* Ba2RuTaO6 (P4/mmm): MACE-MPA-0 (machine-learned potential) volume 14.0 Å³/atom